r2SCAN+rVV10 gives Ruddlesden-Popper-type Ba3Sn2O7 (stress-free, space group I4/mmm) (remark: not checked against measurements) a mean bond length of Ba of 2.863 Å, a shortest bond of Ba of 2.637 Å, an effective coordination number of Ba of 9.8, a largest displacement of Ba from its ideal site of 0.04 Å, a mean bond length of Sn of 2.067 Å and a shortest bond of Sn of 2.059 Å.
r2SCAN+rVV10 gives Se-site Zr in free-standing 1T-ZrSe2 single layer (remark: a shallow level, mostly set by the cell's size; depends on the cell's size; the same atoms are lower as another defect; such values missed their lab check) a transition level above valence band (+1/0) of 0.71 eV, a transition level below conduction band (+1/0) of 0.13 eV and a transition level relative to the vacuum level (+1/0) of -5.28 eV.
rev-vdW-DF2 predicts that the Si-terminated CoSi2(111) slab with Ag substituted at one Si site 1.5 Å below the surface (Ag relaxes off the site) has a height of Ag above the clean surface's top atoms of 0.78 Å, a displacement of Ag from the lattice site of 2.24 Å, a distance from Ag to the nearest Si of 2.47 Å, a distance from Ag to the nearest Co of 2.65 Å, a Bader charge of Ag of -0.16 e and a largest displacement of a host atom of 0.21 Å.
r2SCAN-D4/SMD//B3LYP-D4 predicts that the aqueous cleavage of the Si-O bond of Si(CH2Cl)(OH)2-OSiH3 (a cluster model of a low-k film or a silane's monolayer) by H3PO4 (3 further explicit waters, etchant at 1 mol/L, associative path) (remark: this method missed its lab check) has a Gibbs energy of the reactant complex relative to the separated reactants (25 °C) of 11.1 kJ/mol, a Gibbs energy of the first transition state relative to the separated reactants (Si-O forms, 25 °C) of 51.1 kJ/mol, a Gibbs energy of the intermediate relative to the separated reactants (adduct, 25 °C) of 43.6 kJ/mol, a Gibbs energy of the second transition state relative to the separated reactants (Si-O breaks and H transfer, 25 °C) of 66.9 kJ/mol and a Gibbs energy of the product complex relative to the separated reactants (25 °C) of 20.1 kJ/mol.
harmonic transition-state theory on rev-vdW-DF2 predicts that the reaction Ir(cod)(Cp)* + H* → Ir(cod)* + CpH* on Ir(211) (cod: 1,5-cyclooctadiene) (remark: this method missed its lab check on barriers; the path may rise further; only an estimate, as no saddle converged) has a log10 of the forward rate constant in s⁻¹ (200 °C, per site at unit coverages) of 1.2, a log10 of the forward rate constant in s⁻¹ (300 °C, per site at unit coverages) of 3.2, a log10 of the forward rate constant in s⁻¹ (400 °C, per site at unit coverages) of 4.6 and a log10 of the backward rate constant in s⁻¹ (300 °C, per site at unit coverages) of -25.7.
DFT-PBEsol gives N_i in an m-HfO2(010) stack with Mo(110) electrodes on both sides (1.4 Å from the electrode's outer plane at interface 1, 9.4×10¹³ per cm²) (remark: one site in one model; not checked against measurements) a formation energy at the electrode's Fermi level (against N2 molecules) of -2.85 eV.
RPBE-D3//r2SCAN+rVV10 predicts that H2O adsorbed on a free monolayer of WSe2 (coverage 0.66 per nm², intact) (remark: not checked against measurements) has an adsorption energy (negative if bound) of -0.15 eV.
rev-vdW-DF2 predicts that C2 on the (211) surface of rhodium has a shortest bond from adsorbate C to surface Rh of 1.95 Å and a C-C bond length within the adsorbate of 1.37 Å.
r2SCAN+rVV10 predicts that Ru/Co(0001) (single adatom, 1.5% biaxial tensile strain) (remark: not checked against measurements) has a hopping diffusion barrier in the easiest direction of 0.072 eV.
r2SCAN+rVV10 predicts that orthorhombic antipolar ZrO2 (space group No. 61, Pbca) containing silicon on 6.25% of its cation sites (clamped to the polar phase's (001) plane at 0% biaxial strain, in its own lowest orientation, one quasi-random Zr30Si2O64 cell) has a volume per cation site of 33.87 Å³ and a mean in-plane stress (positive if tensile) of 2.4 GPa.
one-shot HSE06 on r2SCAN+rVV10 orbitals and geometries predicts that a slab model of the orthorhombic Pca21 HfO2 (001) surface (free-standing, 6 cation layers) (polar axis c, 1×2 cell, with 2 × (OH⁻ added on the positive face and H⁺ added on the negative face), doped with 1 Y for Hf and 1 interstitial H per 52 Å² cell, dopants in the middle layers) (remark: not checked against measurements; includes a lasting rearrangement of the host; sensitive to the arrangement of H; the k-mesh can miss a band edge) has an ionisation energy (polarization's positive face) of 7.40 eV, an ionisation energy (polarization's negative face) of 6.53 eV, an electron affinity (polarization's positive face) of 2.16 eV, an electron affinity (polarization's negative face) of 1.30 eV and a computed band gap (counting any surface states) of 5.24 eV.
hybrid DFT (HSE06) gives a W_In center in cubic In2O3 (on the 24d site with 6 O neighbours at a mean 2.19 Å) (remark: a lower state may be missing) an emission width at 300 K (hole capture at charge +2) of 0.67 eV.